Simulation summary

| crystal | space group | case | functional | calculated band gap [eV] |
|---|---|---|---|---|
| InCdVBr6 | P312 | on the lattice of InMnVBr6 | DFT-HSE06 | 0.0 |